DFT results

Calculations on the decomposition of surface-bound Ir(CH$_{2}$CHCH$_{2}$)$_{3}$ to surface-bound Ir(CH$_{2}$CHCH$_{2}$)$_{2}$(CH$_{2}$CHCH) and hydrogen adatom on Ir(100) with rev-vdW-DF2 (remark: this method puts whole depositions too far uphill) yield a ΔE$_{rxn}$ (species adsorbed separately) of -3.83 eV.

Calculations on the decomposition of surface-bound CF$_{3}$C(O)$_{2}$CC(CF$_{3}$)O to surface-bound CF$_{3}$C(O)CC(CF$_{3}$)O and oxygen adatom on Rh(100) with optB88-vdW//rev-vdW-DF2 (remark: not checked against measurements) yield a ΔE$_{rxn}$ (species adsorbed separately) of -0.85 eV.